Computed values

(411) TB in β-Sn | r²SCAN (remark: not checked against measurements; r2SCAN puts another bulk phase lower) | work of separation 0.79 J m⁻²
non-crystalline Ga2O3, reaction Ga-O + H2O → Ga-OH + H-O of one molecule with one Ga-O bond, attack on the Ga of an GaO4 unit at one 1.93 Å bond chosen for a low saddle point, leaving O shared by 3 Ga at 93° and 137° to that bond | PBE0-D3(BJ) on r2SCAN+rVV10 geometries (remark: a learned potential made the glass) | calculated zone-center band gap of the bare supercell before adding the molecule 4.52 eV
α-PbO2-type TiO2 with 2 Zn and 4 Ta both substituting for Ti per 12 formula units, lowest-energy configuration found, relaxed to zero stress, space group P-1 | HSE06 on r2SCAN+rVV10 geometries (remark: not checked against measurements; the α-PbO2-type cell's phonons weren't tested) | calculated Eg 4.64 eV
TiO2(101) (anatase, clean surface), ordered monolayer of the amine C6H7N (R-NH2 → RNH2*, R = phenyl), coverage 5.17 molecules nm⁻², 2 per surface cell | optB88-vdW on rev-vdW-DF2 geometries (remark: not checked against measurements) | reaction energy per molecule relative to the uncoated surface and gas-phase molecules (negative = favorable) -1.24 eV
amorphous In-Ga-O with In:Ga = 3:1, O atom (bonded to 2 In and 1 Ga; 3.64 Å from the defect) at interstitial H (charge -1; as H on metal; nearest metals In at 1.9 Å, In at 2.0 Å, In at 3.2 Å, In at 3.4 Å and In at 3.5 Å) | r²SCAN (remark: such values missed their lab check; a learned potential made the glass; usually not the lowest form at this charge) | ¹⁷O quadrupolar coupling constant C_Q 5.52 MHz | quadrupole asymmetry parameter η 0.64
acetylacetone (enol) adsorbed on aminated monoclinic HfO2(001), with 3.8 bridging NH2 and 3.8 bridging OH per nm², coverage 0.95 per nm², reacted: split into C5H7O2 (on Hf) and H (on N), 1 O-H bond opened | rev-vdW-DF2//r2SCAN+rVV10 (remark: not checked against measurements; the surface is metastable, as it has a lower form; other products may be lower) | E_ads for reactive adsorption from the gas phase (negative if exothermic) -1.55 eV
tetragonal-phase ZrO2 with space group P42/nmc, epitaxially strained to the (011) plane of the polar phase at -3% biaxial strain, in its own lowest-energy orientation | PBEsol (remark: the same calculation in r2SCAN+rVV10 missed its lab check) | mean strain-clamped static permittivity, electronic plus ionic 35.5 | out-of-plane static permittivity at fixed strain, fourfold axis about 45° from the film normal 38.5 | smallest principal component of the clamped static dielectric tensor 18.4 | intermediate principal static dielectric constant at constant strain 38.9 | highest principal static k value at fixed strain 49.3
the reaction SiHCl3* → SiCl3* + H* on W(110) | harmonic transition-state theory on RPBE//rev-vdW-DF2 (remark: it probably has a faster way to split; the saddle is mainly another motion than the bond's breaking) | 300 °C reverse rate constant per site at unit coverages, log10(k/s⁻¹) -6.3 | log10 of the fraction of gas-phase collisions with the surface that lead to reaction at 300 °C -8.7
Br⁻ + Mn channel in DEA to gaseous MnBr | ωB97M-V//ωB97X-D3(BJ) (remark: not checked against measurements) | reaction threshold energy from thermochemistry at 0 K -0.56 eV
the aqueous cleavage of the Si-Si bond of Si(OH)3-SiH3 (a cluster model of silicon) by HF, 2 further explicit waters, etchant at 1 mol/L, associative path | PBE0-D3(BJ)/SMD//B3LYP-D4 (remark: this method missed its lab check; the change with temperature is unreliable) | log10 of the Eyring rate constant per bond (s⁻¹) at 80 °C and 1 M etchant -1.2
low-density a-InGaZnO4 (5.53 g/cm³) with interstitial H, 168-atom model no. 3, EF = E_CBM, chemical potential from ½H2 | r²SCAN (remark: a learned potential made the glass; not checked against measurements) | formation energy E^f[X^q] of the lowest-energy site, q = +1 -1.19 eV | defect formation energy at the lowest-energy site (q = -1, only the hydride counted for q = -1) 0.69 eV
parallel-stacked bilayer MoSe2 in AbA BcB registry, stacking notation starts at the bottom, capitals mark anions | r2SCAN+rVV10 | interlayer gap Δz between the interfacial atomic planes 3.256 angstrom | out-of-plane potential difference (top minus bottom, in vacuum) -48.2 mV | interlayer shear mode (SM) frequency for rigid layers 16.4 cm-1 | rigid-layer breathing mode frequency 28.5 cm-1
isolated neutral N–W diatomic system, lowest electronic state found, classical scattering, repulsive part of the potential, vs. center-of-mass energy | scalar-relativistic CCSD(T) (remark: not checked against measurements) | momentum-transfer cross section at 100 eV 2.63 Å²
β-Si3N4(0001) with 6.0 NH2 and 6.0 NH per nm², surface N atom (bonded to 2 H and Si, and to Hf of the adsorbate; 0.1 Å above the adsorbate-free surface's top heavy atom) beside the adsorbed product of the step Hf-N-H* + AlMe3 → Hf-N-AlMe2* + CH4 (earlier: HfCl4 binds at N-H and loses Cl as HCl, then NH3 replaces the grafted group's Cl with NH2, releasing HCl (three times)), coverage 0.67 per nm² | HSE06 ΔSCF on r2SCAN+rVV10 geometries (remark: its lab check passed, but had no case like this; the product may have lower forms) | N 1s core ionization energy (relative to the vacuum level of the surface with no adsorbate, calibrated using one experimental peak) 402.57 eV | N 1s binding energy shift relative to the substrate peak 2.13 eV
bixbyite indium oxide in Ia-3, aluminum–carbon defect pair (Al_In–C_O), q = +2, 6-fold coordinated In site, host In–O bond lengths 2.13–2.23 Å | r²SCAN | In QTAIM charge (single atom, 3.3 Å from the defect centre, lower-valued of 2 site types there) 1.60 e | q_Bader(In) for one atom 3.3 Å from the defect center (higher of 2 distinct values at this distance) 1.91 e | average partial charge from Bader analysis of 2 oxygen atoms 3.5 Å away from the defect center -1.27 e | Bader effective charge of an individual In atom at a distance of 3.5 Å from the defect center 1.90 e | Bader effective charge of an individual O atom at a distance of 3.8 Å from the defect center -1.26 e | average partial charge from Bader analysis of 2 indium atoms 3.8 Å away from the defect center 1.92 e
a shorted capacitor of tetragonal (P4mm) BaTiO3 (001) between Pt(001) electrodes, 17 cation planes thick, ending in TiO2, at -2% biaxial strain, fcc Pt strained to fit the film, abrupt single-domain model, planes counted from the interface that the polarization points away from | r2SCAN+rVV10 (remark: not checked against measurements) | layer-resolved density of states at EF for cation layer 7 2.8e-05 per eV per cation | layer-resolved density of states at EF for cation layer 8 1.6e-06 per eV per cation | layer-resolved density of states at EF for cation layer 9 0.00019 per eV per cation | layer-resolved density of states at EF for cation layer 10 2.1e-05 per eV per cation | layer-resolved density of states at EF for cation layer 11 0.0032 per eV per cation | layer-resolved density of states at EF for cation layer 12 0.00024 per eV per cation
isolated neutral Ge–Ir diatomic system, lowest-energy state found, with respect to the isolated atoms | scalar-relativistic ωB97M-V (remark: not checked against measurements) | E_int at R = 0.35 Å 8488.8 eV | E_int at R = 0.4 Å 5791.5 eV | E_int at R = 0.45 Å 4083.1 eV | E_int at R = 0.5 Å 2929.9 eV | E_int at R = 0.6 Å 1531.2 eV | E_int at R = 0.7 Å 844.4 eV
amorphous In-Ga-O with In:Ga = 1:5, O atom (neighbours Ga at 1.84 Å (which has 4 O), Ga at 1.88 Å (5 O), Ga at 2.07 Å (5 O)), defect-free, melt-quenched sample 1 | HSE06 ΔSCF on r2SCAN geometries (remark: not checked against measurements; a learned potential made the glass) | O 1s core-level shift (CLS) from the mean O binding energy in the pristine film -0.60 eV
CH3I adsorbate on a hydroxylated α-Al2O3(0001) surface with a bridging OH coverage of 15.3 per nm², non-dissociative adsorption, θ = 0.73 nm⁻² | r2SCAN+rVV10 (remark: not checked against measurements) | adsorption energy (negative if bound) -0.45 eV
gaseous nBuOH, name: 1-butanol | ωB97M-V//ωB97X-D3(BJ) | energy change of the cation on relaxation from the neutral geometry (with rearrangement) -0.92 eV
C6H6/Ru(0001), supercell area of 1.02 nm² | rev-vdW-DF2 (remark: not checked against measurements) | average adsorption energy per adsorbate at a coverage of 1.0 nm⁻² (negative if bound) -2.45 eV | average adsorption energy per adsorbate at a coverage of 2.0 nm⁻² (negative if bound) -2.20 eV | average adsorption energy per adsorbate at a coverage of 2.9 nm⁻² (negative if bound) -1.84 eV
hexagonal boron nitride, boron-site lithium, μi = μi(pure element) for every species | r2SCAN+rVV10 with HSE06 band edges (remark: not converged with the cell's size; not checked against measurements) | E_form (EF at midgap) 6.35 eV | lowest-formation-energy charge state at midgap -1 e
gas-phase reaction Al(OtBu)3 + H2O → Al(OH)(OtBu)2 + tBuOH | transition-state theory on PBE0-D3(BJ) (remark: not checked against measurements; the saddle lies below the separated products; the reactants first form a complex; the barrier from the reactants' complex may be much higher; at the collision or kT/h limit) | common logarithm of the pseudo-unimolecular rate constant in s⁻¹ at 400 °C with the co-reactant at 100 Pa 6.9
Si-Ge bond breaking by HF(aq) in SiGe modeled as a SiH(GeH3)(OH)-GeH3 cluster, microsolvated by 3 extra waters, 1 mol/L etchant, associative route | LC-ωPBE-D3(BJ)/SMD//B3LYP-D4 (remark: this method missed its lab check) | G_rel of the reactant complex (RC) at 25 °C, with the infinitely separated reactants set to zero 14.2 kJ/mol | first transition-state Gibbs energy referenced to infinitely separated reactants (silicon–fluorine bond formation and 2 hydrogen transfers, 25 °C) 55.7 kJ/mol | Gibbs free energy at 25 °C of adduct intermediate Int1 referenced to the infinitely separated reactants 61.3 kJ/mol | ΔG‡(TS2) with respect to the separated reactants for Si–Ge bond scission at 25 °C 85.9 kJ/mol | Gibbs free energy change at 25 °C from the separated reactants to the second intermediate, with the bond broken and a new group bonded to the central atom 73.8 kJ/mol | Gibbs free energy of the product complex relative to the separated reactants at 25 °C -73.2 kJ/mol